Computed values

[r2SCAN meta-GGA] Cu6MoNb (P-6m2, hexagonal), at 8 GPa: (V − V0)/V0 = -3.943 %
[DFT (PBE)] ZrPbO2Se (P4/mmm, tetragonal), at 15 GPa (remark: doubtful: the cell may not be fully relaxed): (V − V0)/V0 = -11.44 %